At the r2SCAN+rVV10 level, LaPSeS3 (I41cd) shows a volume of 25.6 Å³ per atom.

At the r2SCAN, of the electrons alone, at long wavelengths level, Cs2Mo3O10 (C2/c, no. 15) shows a refractive index of 1.734 and a birefringence of 0.084.

At the GGA-PBEsol level, Ti2InC MAX phase shows a phonon-limited resistivity at 300 K along the best direction of 8.40 μΩ cm, a ratio of the highest to the lowest resistivity by direction of 4.61, a phonon-limited resistivity at 77 K by Ziman's formula of 1.01 μΩ cm, a rise of the phonon-limited resistivity with temperature at 300 K of 0.43 % per K, a Drude lifetime of the electrons at 300 K of 34.2 fs and a plasma energy in PBEsol of 3.55 eV.

At the r²SCAN level, HfAg (P4/nmm) shows a formation energy of -0.11 eV per atom.

At the GGA-PBE level, L21 Cu2ZrAl shows a volume of 15.3 Å³ per atom.

According to r²SCAN, YZrF7 (P21/m, no. 11) has a density of 3.71 g/cm³, an energy above competing phases of 19 meV/atom and a cohesive energy of 6.00 eV/atom.

At the r2SCAN+rVV10 level, barium bromide (P-3m1, no. 164) shows a formation energy of -2.40 eV per atom. In experiments on BaBr2 (Pnma), the formation enthalpy is -180.4 kcal/mol (298 K).

At the r2SCAN+rVV10 level, Cs2Mg(SeO3)2 (R-3m, no. 166) shows a formation energy of -1.75 eV per atom.